{"compound": "fluorinated (-111) facet of m-HfO2 carrying 18.3 F per nm²", "system": "one impact of a neutral 25 eV Ar atom, incident along the normal, on a line that passes 1.88 Å from F 1.8 Å above the top and 1.18 Å from F 1.2 Å above the top, slab at 0 K", "method": "r2SCAN molecular dynamics", "remark": "not checked against measurements; a longer run might end differently; one trajectory, not a mean", "number of the slab's original bonds that stay broken between surviving atoms after relaxing": 1, "post-relaxation number of new bonds between the remaining slab atoms": 0.00}
{"compound": "diamond-cubic germanium", "system": "sulfur–boron complex (S_Ge–B_Ge), at the measured lattice, charge +1, C3v symmetry, local vibrational mode: the highest of 2, 2-fold degenerate", "method": "HSE06", "harmonic frequency calculated in the 64-atom host supercell with one k-point [cm⁻¹]": 632}
{"compound": "monoclinic zirconia", "system": "fluorine–gallium complex (F_i–Ga_Zr), charge -1, spin 1/2, about C1 symmetry, nucleus: O with 1 O at 2.07 Å and 3 Zr at 2.22 to 2.27 Å, part of the defect and with the most spin", "method": "HSE06", "remark": "this charge is never the stable one", "¹⁷O principal hyperfine coupling constant (smallest in magnitude) [MHz]": 44.0, "oxygen-17 hyperfine interaction tensor eigenvalue with the middle absolute value [MHz]": 44.6, "largest-magnitude principal value of the ¹⁷O hyperfine tensor [MHz]": -256, "core spin-polarisation contribution to A_iso(¹⁷O) [MHz]": 87.4}
{"compound": "tetragonal AlN2Ti", "space_group": "I41/amd, No. 141", "system": "argon hopping between interstitial positions, in its equilibrium configuration Ar kicks out a host N atom and occupies its site", "method": "r2SCAN", "remark": "not checked against measurements; the small cell strains the interstitial, raising its energy; the small cell strains the saddle, raising its energy", "activation barrier for 3D migration neglecting zero-point vibrational energy [eV]": 2.51, "3D migration energy barrier E_m with zero-point correction [eV]": 2.50}
{"compound": "the aqueous cleavage of the Ga-N bond of Ga(NH2)2(NH3)-NHGa(NH2)2(NH3) (a cluster model of GaN) by HF", "system": "3 further explicit waters, etchant at 1 mol/L, a path on which the metal first binds the new group", "method": "B3LYP-D4/C-PCM", "remark": "this method missed its lab check; the metal has fewer neighbors than in many solids, so may react far more easily than its film; the metal may hold too few waters; ωB97M-V's barriers on metals are below measured ones; forms with a further bridge, which can be much lower, were left out", "free-energy increase ΔG at 25 °C between the two states identified by ωB97M-V as setting the barrier [kJ mol⁻¹]": 73.6}
{"compound": "process H2O + GeF2(OH)(SiH3) → GeF2(OH)2 + SiH4 in the aqueous phase", "system": "1 M undissociated species in pure water, implicit solvent only", "method": "ωB97M-V/C-PCM//B3LYP-D4", "remark": "checked against only a few measurements", "Gibbs free energy change for the reaction at 25 °C [kJ mol⁻¹]": -11.2}
{"compound": "NH2 on AlN(0001), top Al atoms three-quarters OH-terminated and one-quarter H2O-terminated", "system": "molecularly adsorbed at 1.00 per nm²", "method": "r2SCAN+rVV10", "remark": "the slab has an unscreened polarization field; the surface is metastable, as it has a lower form", "deformation energy of the substrate [eV]": 0.74, "adsorbate distortion energy [eV]": 0.05, "interaction energy (E_int) of the distorted fragments, adsorbate and surface [eV]": -1.28, "nonlocal dispersion component of E_ads [eV]": -0.11, "change in zero-point energy upon adsorption [eV]": 0.14, "maximum harmonic frequency of the adsorbate [cm⁻¹]": 3556}
{"compound": "Si(100)-(2×1):Br with one Br per dimer Si atom", "system": "one impact of a neutral 35 eV Ar atom, normal incidence at 0 K, aimed 0.1 Å off the highest Si, the path missing an Br 2.1 Å above the top by 0.77 Å and a top-level Si by 0.10 Å", "method": "PBEsol on r2SCAN geometries", "remark": "not checked against measurements; a longer run might end differently; one trajectory, not a mean", "net impact-induced energy change after slab relaxation, counting departed species at rest and taking the unimpacted slab plus free projectile as zero [eV]": 2.17}
{"compound": "cubic magnesium oxide (MgO)", "space_group": "Fm-3m, No. 225", "system": "osmium at the magnesium position, net magnetization 0 μB (q = 0), 1 μB (q = -1)", "method": "r2SCAN", "remark": "such energies were too low in their lab check", "vertical photoionisation energy for electron release from charge state -1 [eV]": 1.86, "vertical transition energy for radiative hole capture, initial charge state -1 [eV]": 3.83}
{"compound": "reaction Si3H8* + Cl* → SiH3SiH2SiH2* + HCl* on Ni-terminated δ-Ni2Si(100) (axes b < a < c) precovered with 5.7 Cl per nm²", "system": "1.05 nm² of surface per periodic cell", "method": "RPBE//rev-vdW-DF2", "remark": "the barrier may be too high, as the path starts above the reactants' lowest state; the layer rearranges into a higher form than its reference, and a lower one may exist; close to its periodic image, so may depend on the cell's size; the clean surface's value is doubtful", "change in transition-state energy from the clean surface, with both energies relative to the gas [eV]": 3.33}
{"compound": "gas-phase dissociative electron attachment e⁻ + SeMe(NEt2) → SeMe + NEt2⁻", "method": "r2SCAN-D4//ωB97X-D3(BJ)", "remark": "not checked against measurements", "0 K thermochemical threshold energy [eV]": 1.18}
{"compound": "TaI* → Ta* + I* on Si-terminated TaSi2(10-12) with 15.7 Si/nm² preadsorbed", "system": "1.53 nm² of surface per periodic cell", "method": "RPBE//rev-vdW-DF2", "remark": "the surface itself rearranges; the layer rearranges into a lower form than its reference; counts from the reactant's rearranged layer; the top may be too high, as its layer is in a higher form than the reactant's; the layer is metastable", "activation energy from the adsorbed reactant [eV]": 0.83}
{"compound": "substitutional Zn on the Ga site near the interface of Si3N4 on the polar faces of GaN", "system": "3.5 Å inside GaN from interface 1, Si3N4/GaN on the (0001) Ga face", "method": "r2SCAN", "remark": "one site in one model; shallow levels aren't counted", "equilibrium defect charge state across the full band gap of GaN [e]": -1}
{"compound": "SiO2 (amorphous, surface OH: 4.1 nm⁻²)", "system": "band of the symmetric C-H stretch of CH2 bonded to C and Si (one mode per cell) at the reacting site after the step O-H* + O-Si(nPr)Cl2* → (O)2Si(nPr)Cl* + HCl (earlier: Si(nPr)Cl3 binds at O-H and loses Cl as HCl), cell covering 1.5 square nanometres", "method": "rev-vdW-DF2", "remark": "not checked against measurements; one small patch, and a learned potential made the glass; the product may have lower forms", "IR intensity per cell from the dynamic dipole normal to the surface [km/mol]": 0.4}
{"compound": "In-Ga-Zn oxide (amorphous, 1:3:2 metal atomic ratio)", "system": "O atom (bonded to 2 Ga and 1 Zn at 1.80 to 1.98 Å), pristine structure from quench run 6", "method": "r2SCAN with semicore states", "remark": "such values missed their lab check; a learned potential made the glass", "nuclear quadrupole coupling constant C_Q of ¹⁷O [MHz]": 3.92}
{"compound": "Si2H6 adsorbed on Si-terminated C54-TiSi2(111) precovered with 3.9 (Cp) per nm²", "system": "1.82 nm² of surface per periodic cell", "method": "r2SCAN+rVV10//rev-vdW-DF2", "remark": "the same calculation in rev-vdW-DF2 missed its lab check on clean surfaces; an adsorbed state may be short-lived; the layer has a lower arrangement that the search missed; the clean surface's cell may differ in width; it binds differently on the clean surface", "change in adsorption energy relative to the clean surface (positive = weaker binding) [eV]": 0.25}